{"formula": "sinnerite (Cu6As4S9)", "case": "Cu vacancy (V_Cu), Wyckoff position 1a at (0, 0, 0), chemical potentials most favourable to the defect", "xc": "r2SCAN with HSE06 band edges", "charge-state 0 formation energy (EF at the VB maximum) [eV]": 0.51, "charge-state -1 formation energy (EF at the VB maximum) [eV]": 0.54}
{"formula": "CaSrSi", "sg": "Pnma, orthorhombic", "case": "Si interstitial (Si_i), growth conditions most conducive to defect formation", "xc": "r2SCAN with HSE06 band edges", "charge-state +4 formation energy (EF at the VB maximum) [eV]": 1.57, "charge-state +3 formation energy (EF at the VB maximum) [eV]": 1.41, "charge-state +2 formation energy (EF at the VB maximum) [eV]": 1.01, "charge-state +1 formation energy (EF at the VB maximum) [eV]": 1.27, "charge-state 0 formation energy (EF at the VB maximum) [eV]": 1.96, "charge-state -1 formation energy (EF at the VB maximum) [eV]": 2.74}
{"formula": "3R-CuRhO2", "case": "Dy on Cu's site, in the growth that favours it most", "xc": "r2SCAN with HSE06 band edges", "remark": "further charges may be stable", "charge-state +2 formation energy (EF at the VB maximum) [eV]": 1.99, "charge-state +1 formation energy (EF at the VB maximum) [eV]": 3.99, "charge-state 0 formation energy (EF at the VB maximum) [eV]": 6.18}
{"formula": "corundum-type Ta2Mg4O9", "case": "H at an interstitial site (H_i), growth conditions most conducive to defect formation", "xc": "r2SCAN with HSE06 band edges", "charge-state +1 formation energy (EF at the VB maximum) [eV]": -2.03, "charge-state -1 formation energy (EF at the VB maximum) [eV]": 5.96}
{"formula": "M'-TaLuO4", "case": "Lu vacancy (V_Lu), growth conditions most conducive to defect formation", "xc": "r2SCAN with HSE06 band edges", "remark": "further charges may be stable", "charge-state +3 formation energy (EF at the VB maximum) [eV]": 3.06, "charge-state +2 formation energy (EF at the VB maximum) [eV]": 3.88, "charge-state +1 formation energy (EF at the VB maximum) [eV]": 5.15, "charge-state 0 formation energy (EF at the VB maximum) [eV]": 6.25, "charge-state -1 formation energy (EF at the VB maximum) [eV]": 7.66, "charge-state -2 formation energy (EF at the VB maximum) [eV]": 8.99}
{"formula": "InZnAgSe3", "sg": "Cm, monoclinic", "case": "Se vacancy (V_Se), Wyckoff position 2a at (0.5, 0, 0.27), chemical potentials most favourable to the defect", "xc": "r2SCAN+rVV10 with HSE06 band edges", "remark": "further charges may be stable", "charge-state +2 formation energy (EF at the VB maximum) [eV]": 1.55, "charge-state 0 formation energy (EF at the VB maximum) [eV]": 1.52}
{"formula": "AlZn2CuSe4", "sg": "I-42m, tetragonal", "case": "H at an interstitial site (H_i), growth conditions most conducive to defect formation", "xc": "r2SCAN with HSE06 band edges", "charge-state +1 formation energy (EF at the VB maximum) [eV]": 0.87, "charge-state 0 formation energy (EF at the VB maximum) [eV]": 2.27, "charge-state -1 formation energy (EF at the VB maximum) [eV]": 3.41}
{"formula": "TiZrPb2O6", "sg": "R3m, rhombohedral", "case": "Bi on the Pb site (Bi_Pb), Wyckoff position 3a at (0, 0, 0.5), chemical potentials most favourable to the defect", "xc": "r2SCAN with HSE06 band edges", "remark": "further charges may be stable", "charge-state +1 formation energy (EF at the VB maximum) [eV]": -1.86}